r2SCAN+rVV10 and PBEsol+U predicts that Ba₂Cu₂USe₅ (barium copper uranium selenide) (C2/m) has a vibrational part of the static dielectric constant of 6.52. r2SCAN and HSE06 gives PuCl₃ (plutonium trichloride) (P6₃/m) a vibrational part of the static dielectric constant of 5.81 and a frequency of the highest polar LO mode of 231 cm^-1.